Simulation summary

Formula, Case, Functional, "Shortest Li–Se bond length, q = +1 [angstrom]"
alpha-GeSe, Li_i, hybrid DFT (HSE06), 2.44